First-principles data

We ran DD-PBE0 on HSE06 geometries on the F–F complex (F_O–F_O) in alpha-Al2O3 (R-3c) (charge +1, spin 1/2, about C2 symmetry) (remark: this charge is never the stable one) and found that its summed spin population Σρ(Al) is 0.50 electrons, its summed spin population Σρ(F) is 0.25 electrons and its summed spin population Σρ(O) is 0.24 electrons.
When a substitutional Mn impurity at the Al site (Mn_Al) in w-AlN (charge +2, spin 1, about C3v symmetry) is calculated with r2SCAN on HSE06 geometries, the summed spin population Σρ(Al) is 0.09 electrons, the summed spin population Σρ(Mn) is 1.95 electrons and the summed spin population Σρ(N) is -0.04 electrons.